Computed values

compound, system, method, remark, result
β-Si3N4(0001) slab terminated by 6.0 NH2 and 6.0 NH per square nanometer of surface, "C atom (in C6H16HfN2; bonded to 3 H and N; one of 2 alike) of the adsorbed product of the step N-H* + N-Hf(NEtMe)3* → (N)2Hf(NEtMe)2* + HNEtMe (earlier: Hf(NEtMe)4 binds at N-H and loses NEtMe as HNEtMe), surface coverage 0.67 nm⁻²", PBEsol ΔSCF on r²SCAN+rVV10 geometries, "its lab check passed, but had no case like this; the product may have lower forms", carbon 1s ionisation energy referred to the adsorbate-free surface's vacuum level after calibration against a single measured line 289.64 eV
"hydroxylated α-cristobalite SiO2(101) (single silanols, 4.9 OH/nm²)", "C atom (in a molecule with no bond to the surface; bonded to 2 H, N and C; one of 8 alike) of intact adsorbed Hf(NEt2)4, surface coverage 0.61 nm⁻²", PBEsol ΔSCF on r²SCAN+rVV10 geometries, "its lab check passed, but had no case like this; at best metastable, as a reacted form is lower", carbon 1s ionisation energy referred to the adsorbate-free surface's vacuum level after calibration against a single measured line 290.99 eV
"(111) facet of MgO, hydroxylated to 13.1 bridging OH per nm²", "C atom (bonded to 3 H and Al; one of 2 alike) of intact adsorbed AlMe2Cl, surface coverage 1.09 nm⁻²", HSE06 ΔSCF on r²SCAN+rVV10 geometries, "its lab check passed, but had no case like this", carbon 1s ionisation energy referred to the adsorbate-free surface's vacuum level after calibration against a single measured line 286.53 eV
bare RuAl(110), "C atom (bonded to 3 H and N; one of 6 alike) of intact adsorbed Ta(NMe2)5, coverage 1.00 per nm²", RPBE ΔSCF on r²SCAN+rVV10 geometries, "its lab check passed, but had no case like this; at best metastable, as a reacted form is lower", BE(C 1s) relative to the Fermi edge with single-line experimental calibration 285.48 eV
clean (0001)-oriented α-Al2O3 surface, "C atom (in C2H6N; bonded to 3 H and N; one of 2 alike) of the adsorbed product of the step SiMe3(NMe2) → SiMe3* + NMe2*, surface coverage 0.73 nm⁻²", r²SCAN ΔSCF on r²SCAN+rVV10 geometries, "its lab check passed, but had no case like this; the product may have lower forms", carbon 1s ionisation energy referred to the adsorbate-free surface's vacuum level after calibration against a single measured line 289.28 eV
pristine ruthenium (0001) substrate, "C atom (in C5H5; bonded to H and 2 C, and to Ru of the surface; one of 4 alike) of the adsorbed product of the step RuCp2 → Ru(C5H5)* + C5H5*, surface coverage 0.99 nm⁻²", PBEsol ΔSCF on r²SCAN+rVV10 geometries, "its lab check passed, but had no case like this; the product may have lower forms", BE(C 1s) relative to the Fermi edge with single-line experimental calibration 284.11 eV
"Si0.5Ge0.5(100) with all dimers as OH–Si–Ge–H, alternating in orientation along the row", "C atom (in C5H8O2; bonded to H and 2 C) of reacted acetylacetone (enol) (inserted into a surface Ge-Si bond), surface coverage 0.82 nm⁻²", r²SCAN ΔSCF on r²SCAN+rVV10 geometries, one random arrangement of the alloy; other products may be lower, carbon 1s ionisation energy referred to the adsorbate-free surface's vacuum level after calibration against a single measured line 288.53 eV
"bare cubic TaN(100), distorted", "C atom (in C3H9Si; bonded to 3 H and Si; C-Si 1.92 Å) of reacted SiMe3Cl (split into C3H9Si (on Ta) and Cl (on Ta)), coverage 0.65 per nm²", PBEsol ΔSCF on r²SCAN+rVV10 geometries, "its lab check passed, but had no case like this; the thin slab distorts; the surface is metastable, as it has a lower form; the slab is probably too thin, so it may be 0.4 eV off; other products may be lower", BE(C 1s) relative to the Fermi edge with single-line experimental calibration 284.27 eV
bare Mo(110), "C atom (bonded to 3 C and Ru; C-C 1.43 to 1.50 Å, C-Ru 2.16 Å) of intact adsorbed (2,4-dimethylpentadienyl)(ethylcyclopentadienyl)ruthenium, coverage 0.89 per nm²", PBEsol ΔSCF on r²SCAN+rVV10 geometries, "its lab check passed, but had no case like this; partly dissociated, with a bond stretched by over 18%", BE(C 1s) relative to the Fermi edge with single-line experimental calibration 284.66 eV
pristine AlN (10-10) facet, "C atom (bonded to 2 H and C, and to Al of the surface) of intact adsorbed C2H4, surface coverage 1.08 nm⁻²", r²SCAN ΔSCF on r²SCAN+rVV10 geometries, "its lab check passed, but had no case like this", carbon 1s ionisation energy referred to the adsorbate-free surface's vacuum level after calibration against a single measured line 287.89 eV
"hydroxylated monoclinic HfO2(-111) surface (2.3 terminal OH/nm², 2.3 bridging OH/nm²)", "C atom (bonded to 2 F and C) of intact adsorbed hexafluorobutadiene, surface coverage 0.76 nm⁻²", HSE06 ΔSCF on r²SCAN+rVV10 geometries, "its lab check passed, but had no case like this; a bond of the surface opens", carbon 1s ionisation energy referred to the adsorbate-free surface's vacuum level after calibration against a single measured line 294.64 eV
"Ir(111), with a quarter layer of O in fcc hollows (2×2)", "C atom (bonded to 3 H and C; one of 3 alike) of intact adsorbed GaEt3, coverage 0.98 per nm²", PBEsol ΔSCF on r²SCAN+rVV10 geometries, "its lab check passed, but had no case like this; at best metastable, as a reacted form is lower", BE(C 1s) relative to the Fermi edge with single-line experimental calibration 283.38 eV